With transition-state theory with Eckart tunneling on r2SCAN-D4//ωB97X-D3(BJ), we obtain for the oxidative addition reaction Ru(CH2CHCH2)2 + SiH2Cl2 → Ru(CH2CHCH2)2(SiH2Cl)Cl in the gas phase (remark: the same calculation in ωB97M-V missed its lab check on rates; overstated, as the saddle lies below the reactants; may be far slower at low pressure) a log10 of the rate constant in cm³ molecule⁻¹ s⁻¹ (100 °C, high-pressure limit) of -9.7, a log10 of the rate constant in cm³ molecule⁻¹ s⁻¹ (200 °C, high-pressure limit) of -10.5, a log10 of the rate constant in cm³ molecule⁻¹ s⁻¹ (300 °C, high-pressure limit) of -11.4 and a log10 of the rate constant in cm³ molecule⁻¹ s⁻¹ (400 °C, high-pressure limit) of -12.1.